We ran r2SCAN meta-GGA on an O atom (neighbours Ga at 1.88 Å (which has 5 O), Ga at 1.94 Å (5 O), Ga at 2.00 Å (4 O), Ga at 2.22 Å (5 O); 2.22 Å from the defect) at an O vacancy (charge +1; the missing O was bonded to 3 Ga; nearest metals Ga at 1.7 Å, Ga at 1.9 Å, Ga at 2.4 Å, Ga at 3.3 Å and Ga at 3.6 Å) in a-Ga2O3 (remark: not checked against measurements; a learned potential made the glass; this form is never the stable one in HSE06) and found that its contact hyperfine parameter for O-17 is -85.0 MHz, its principal value of A(¹⁷O) with the smallest magnitude is -75.0 MHz, its principal ¹⁷O HFCC (middle in magnitude) is -75.0 MHz and its ¹⁷O hyperfine tensor eigenvalue of greatest magnitude is -105 MHz.
We ran r2SCAN-D4//ωB97X-D3(BJ) on the gas-phase dissociative ionization e⁻ + CH2=CF → CF⁺ + CH2 + 2 e⁻ (parent molecule: 1-fluorovinyl radical) (remark: not checked against measurements) and found that its thermochemical onset at 0 K is 14.80 eV.